Computed values

Task: estimate the transition-state theory on optB88-vdW//r²SCAN+rVV10 result for the reaction C4H7O2* → C4H7O* + O* at a full inhibitor layer of butanoic acid (bound by nPrCOOH → C4H7O2* + ½ H2; 6.3 per nm²) on bare (0001) face of ruthenium (in-plane cell area 1.57 nm²) (remark: r2SCAN+rVV10 missed its lab check on layers' densities and losses).
Answer: Arrhenius activation energy Ea,f of the forward step, T = 250 °C 1.38 eV, lg(k_forward/s⁻¹) at 250 °C 0.0 and log10 of the forward rate per site in s⁻¹ at 250 °C, ignoring the reverse reaction 0.0

Q: What does transition-state theory on HSE06-D3(BJ)//r²SCAN+rVV10 give for the reaction C3H9OSi* + H* → C3H10OSi at a full inhibitor layer of (dimethylamino)trimethylsilane (bound by SiMe3(NMe2) + H* → SiC3H9* + C2H7N; 2.7 per nm²) on amorphous Al2O3 with 7.2 OH per 100 Å² of surface (in-plane cell area 1.11 nm²) (remark: r2SCAN+rVV10 missed its lab check on layers' densities and losses; one patch of a glass that a learned potential made; the slab has a lower form)?
A: The Arrhenius activation energy Ea,f of the forward step, T = 250 °C is 0.53 eV, the lg(k_forward/s⁻¹) at 250 °C is 7.8, the log10(k_rev/s⁻¹) at 250 °C is 12.5, the activation energy from the local Arrhenius slope for gaseous product desorption at 250 °C is 1.09 eV and the 250 °C desorption rate constant of the gaseous product, as log10(k/s⁻¹) is 8.6.

Task: estimate the transition-state theory on optB88-vdW//r²SCAN+rVV10 result for the reaction C4H9S* → C4H8 + SH* at a full inhibitor layer of butanethiol (bound by BuSH + OH* → C4H9S* + H2O; 4.1 per nm²) on amorphous MoO3, OH coverage 4.1 nm⁻² (native MoOx model) (in-plane cell area 1.46 nm²) (remark: r2SCAN+rVV10 missed its lab check on layers' densities and losses; its electronic state is in doubt; may be too low, as electrons probably enter the slab's coarsely sampled conduction band; one patch of a glass that a learned potential made).
Answer: Arrhenius activation energy Ea,f of the forward step, T = 250 °C 1.95 eV, lg(k_forward/s⁻¹) at 250 °C -5.1 and log10(k_rev/s⁻¹) at 250 °C 0.8

Q: What does transition-state theory on optB88-vdW//r²SCAN+rVV10 give for the reaction C2H3O2* + H* → AcOH at a full inhibitor layer of acetic acid (bound by AcOH + NH2* → C2H3O2* + NH3; 4.3 per nm²) on amorphous Si3N4 with 4.3 NH2 and 4.3 NH per nm² (1.16 nm² cell) (remark: r2SCAN+rVV10 missed its lab check on layers' densities and losses; a higher saddle may lie on the way; its edge-sharing tetrahedra may be unusually reactive; one patch of a glass that a learned potential made; the saddle may be that of another motion; the slab has a lower form)?
A: The Arrhenius activation energy Ea,f of the forward step, T = 250 °C is 2.16 eV, the lg(k_forward/s⁻¹) at 250 °C is -8.3 and the log10(k_rev/s⁻¹) at 250 °C is 10.4.

Task: estimate the transition-state theory on ωB97M-V//r²SCAN+rVV10 result for the reaction C4H11O3Si* + H* → Si(nBu)(OH)3 at a full inhibitor layer of butyltrihydroxysilane (bound by Si(nBu)(OH)3 + H* → SiC4H11O2* + H2O; 2.8 per nm²) on amorphous SiO2 with 4.1 OH per nm² (1.45 nm² cell) (remark: r2SCAN+rVV10 missed its lab check on layers' densities and losses; a higher saddle may lie on the way; one patch of a glass that a learned potential made; the saddle covers only part of the step; the slab has a lower form).
Answer: Arrhenius activation energy Ea,f of the forward step, T = 250 °C 1.77 eV, lg(k_forward/s⁻¹) at 250 °C -3.2 and log10(k_rev/s⁻¹) at 250 °C 10.8

Q: What does transition-state theory on r²SCAN+rVV10 give for the reaction C6H13S* → C6H13* + S* at a full inhibitor layer of hexanethiol (bound by HexSH → C6H13S* + ½ H2; 6.1 per nm²) on bare (110) face of tungsten (in-plane cell area 1.48 nm²) (remark: this method missed its lab check on layers' densities and losses; the reference surface relaxed to a lower form)?
A: The Arrhenius activation energy Ea,f of the forward step, T = 250 °C is 0.48 eV, the log10 A_fwd (pre-exponential in s⁻¹, T = 250 °C) is 13.1, the lg(k_forward/s⁻¹) at 250 °C is 8.5 and the log10 of the forward rate per site in s⁻¹ at 250 °C, ignoring the reverse reaction is 8.5.

Q: What does transition-state theory on r²SCAN+rVV10 give for the reaction C3H7Cl2Si* → C3H7* + Cl2Si* at a full inhibitor layer of trichloro(propyl)silane (bound by Si(nPr)Cl3 → SiC3H7Cl2* + Cl*; 2.0 per nm²) on bare Cu(111) (1.48 nm² cell) (remark: this method missed its lab check on layers' densities and losses; an unconfirmed saddle; with estimated vibrations)?
A: The Arrhenius activation energy Ea,f of the forward step, T = 250 °C is 1.59 eV, the log10 A_fwd (pre-exponential in s⁻¹, T = 250 °C) is 13.5, the lg(k_forward/s⁻¹) at 250 °C is -1.9 and the log10 of the forward rate per site in s⁻¹ at 250 °C, ignoring the reverse reaction is -1.9.

Task: estimate the transition-state theory on optB88-vdW//r²SCAN+rVV10 result for the reaction C2F3O* → CF3* + CO* at a full inhibitor layer of CF3COOH (bound by CF3COOH → C2OF3* + O* + ½ H2; 3.9 per nm²) on bare (110) face of molybdenum (in-plane cell area 1.54 nm²) (remark: r2SCAN+rVV10 missed its lab check on layers' densities and losses).
Answer: Arrhenius activation energy Ea,f of the forward step, T = 250 °C 1.77 eV, lg(k_forward/s⁻¹) at 250 °C -3.9 and log10 of the forward rate per site in s⁻¹ at 250 °C, ignoring the reverse reaction -3.9

Q: What does transition-state theory on ωB97M-V//r²SCAN+rVV10 give for the reaction AcOH* → AcOH at a full inhibitor layer of acetic acid (bound by AcOH + OH* → C2H3O2* + H2O; 3.9 per nm²) on amorphous Ta2O5 with 4.7 OH per 100 Å² of surface (in-plane cell area 1.27 nm²) (remark: r2SCAN+rVV10 missed its lab check on layers' densities and losses; an unconfirmed saddle; one patch of a glass that a learned potential made; the saddle may be that of another motion; the slab has a lower form; with estimated vibrations)?
A: The Arrhenius activation energy Ea,f of the forward step, T = 250 °C is 1.05 eV, the lg(k_forward/s⁻¹) at 250 °C is 3.3 and the log10(k_rev/s⁻¹) at 250 °C is 4.5.

Task: estimate the transition-state theory on optB88-vdW//r²SCAN+rVV10 result for the reaction C5HF6O2* + H* → Hhfac at a full inhibitor layer of hexafluoroacetylacetone (enol) (bound by Hhfac + OH* → C5HO2F6* + H2O; 2.5 per nm²) on amorphous HfO2 with 6.7 OH per 100 Å² of surface (in-plane cell area 1.19 nm²) (remark: r2SCAN+rVV10 missed its lab check on layers' densities and losses; one patch of a glass that a learned potential made).
Answer: Arrhenius activation energy Ea,f of the forward step, T = 250 °C 1.59 eV, lg(k_forward/s⁻¹) at 250 °C -2.0, log10(k_rev/s⁻¹) at 250 °C 12.8, activation energy from the local Arrhenius slope for gaseous product desorption at 250 °C 0.74 eV and 250 °C desorption rate constant of the gaseous product, as log10(k/s⁻¹) 11.8

Task: estimate the transition-state theory on HSE06-D3(BJ)//r²SCAN+rVV10 result for the reaction C4H12NOSi* + H* → C4H13NOSi at a full inhibitor layer of bis(dimethylamino)dimethylsilane (bound by SiMe2(NMe2)2 + H* → SiC4H12N* + C2H7N; 2.3 per nm²) on hydroxylated monoclinic ZrO2(-111) facet bearing 4.5 bridging OH groups per square nanometer (in-plane cell area 1.33 nm²) (remark: r2SCAN+rVV10 missed its lab check on layers' densities and losses).
Answer: Arrhenius activation energy Ea,f of the forward step, T = 250 °C 0.70 eV, lg(k_forward/s⁻¹) at 250 °C 6.0, log10(k_rev/s⁻¹) at 250 °C 13.0, activation energy from the local Arrhenius slope for gaseous product desorption at 250 °C 1.84 eV and 250 °C desorption rate constant of the gaseous product, as log10(k/s⁻¹) 2.7

Q: What does transition-state theory on ωB97M-V//r²SCAN+rVV10 give for the reaction C4H9S* + H* → BuSH at a full inhibitor layer of butanethiol (bound by BuSH + OH* → C4H9S* + H2O; 2.7 per nm²) on amorphous TiO2 with 4.1 OH per nm² (1.46 nm² cell) (remark: r2SCAN+rVV10 missed its lab check on layers' densities and losses; a higher saddle may lie on the way; one patch of a glass that a learned potential made; the reference surface relaxed to a lower form)?
A: The Arrhenius activation energy Ea,f of the forward step, T = 250 °C is 0.96 eV, the lg(k_forward/s⁻¹) at 250 °C is 3.5 and the log10(k_rev/s⁻¹) at 250 °C is 0.0.